DFT results

Formula & Symmetry & System & Functional & Remark & Result \\
\hline
NiI2 & - & sheet & PBEsol+U & not the ground state & minimum optical phonon frequency ω$_{min}$ at the Γ point (imaginary modes negative) 71.66 cm^-1 \\
AgYO2 & R-3m & on the lattice of KYO2 & PBE & - & minimum optical phonon frequency ω$_{min}$ at the Γ point (imaginary modes negative) -58.58 cm^-1; one-third of the trace of the high-frequency dielectric tensor 5.770; zero-frequency electronic refractive index (directional average) 2.402 \\
IrPt & R-3m & +3% biaxial strain in the (10-10) plane & MACE-MPA-0 (machine-learned potential) & - & minimum optical phonon frequency ω$_{min}$ at the Γ point (imaginary modes negative) 70.35 cm^-1 \\
ordered Ga$_{0.5}$Al$_{0.5}$P & P3m1 & at 1 GPa & GFN1-xTB (tight binding) & - & minimum optical phonon frequency ω$_{min}$ at the Γ point (imaginary modes negative) 80.94 cm^-1 \\